Calculated properties

At the DFT-HSE06 level, ZnAlGaSe2S2 in P222 (remark: doubtful: it includes the strain energy of another functional's geometry) shows an enthalpy of mixing ΔH_mix from the P-42m end members ZnGa2Se2S2 and ZnAl2Se2S2 of 1.102 meV/atom.